First-principles data

crystal & symmetry & functional & result \\
\hline
Li2BeGaAlS5 & C2 & r2SCAN+rVV10 & magnetization M 0.00 Bohr magnetons per atom \\
cubic CoAl2 & Fm-3m & r2SCAN & bulk modulus B 127 GPa \\